First-principles data

Task: estimate the transition-state theory on optB88-vdW//r²SCAN+rVV10 result for the reaction HfCp(NMe2)3 → C11H22HfN3* + H* (by C-H scission; HfCp(NMe2)3 = (cyclopentadienyl)tris(dimethylamido)hafnium) at a full inhibitor layer of trimethoxy(propyl)silane (bound by Si(nPr)(OMe)3 → SiC5H13O2* + CH2O* + ½ H2; 2.0 per nm²), less one molecule per cell, on bare tungsten(110) (A = 1.48 nm², P = 10 Pa) (remark: not checked against measurements; the reference layer relaxed to a lower form; with estimated vibrations).
Answer: Arrhenius activation energy of the surface reaction starting from the adsorbed state at 250 °C 0.62 eV, log10 of the first-order rate constant for reaction of the adsorbed species, in s⁻¹, at 250 °C 7.1, log10 of the reverse rate constant in s⁻¹ at 250 °C 2.5 and log10 of the reaction probability at 250 °C -0.4

Task: estimate the r²SCAN + T-matrix and Boltzmann transport result for interstitial W in zinc-blende GeSi (F-43m) (ordered model, neutral, 1e20 defects/cm³) (remark: this method missed its lab check; the real, disordered material conducts heat much less well).
Answer: mean phonon-defect scattering rate τ⁻¹ at 0.5 THz from the force-constant perturbation V_K alone 0.0079 ns⁻¹, mean phonon-defect scattering rate τ⁻¹ at 1 THz from the force-constant perturbation V_K alone 0.16 ns⁻¹, mean phonon-defect scattering rate τ⁻¹ at 1.5 THz from the force-constant perturbation V_K alone 1.3 ns⁻¹, mean phonon-defect scattering rate τ⁻¹ at 2 THz from the force-constant perturbation V_K alone 12 ns⁻¹, mean phonon-defect scattering rate τ⁻¹ at 3 THz from the force-constant perturbation V_K alone 120 ns⁻¹ and mean phonon-defect scattering rate τ⁻¹ at 4 THz from the force-constant perturbation V_K alone 110 ns⁻¹

Task: estimate the r²SCAN molecular dynamics result for the recoil ejection of SiF from the surface of hydrogen-terminated silicon (111) surface (one H per topmost atom) after replacing 0.9 hydrogen atoms per square nanometer with fluorine (T = 0 K, supercell area 1.15 nm², one trajectory following a 8.119 eV outward normal recoil of the whole SiF species, with its Si atom 1.63 Å deeper than the topmost atom and 3 Si–Si bonds to the surface).
Answer: outward normal displacement Δz of SiF at 119.8 fs 3.51 Å

Task: estimate the HSE06 on r²SCAN geometries result for an H atom (of a hydroxyl; nearest O at 1.009 and 1.64 Å; its O has Zn at 2.08 Å (which has 4 O), In at 2.17 Å (5 O), In at 2.31 Å (5 O)) at interstitial H (charge +1; as a hydroxyl; nearest metals Zn at 2.4 Å, In at 2.5 Å, In at 2.6 Å, In at 2.7 Å and In at 2.7 Å) in amorphous In-Ga-Zn oxide (In:Ga:Zn = 4:1:1) (remark: such values missed their lab check, which had only other elements; a learned potential made the glass).
Answer: NQCC C_Q for ²H 0.172 MHz and asymmetry parameter η of the electric field gradient tensor 0.05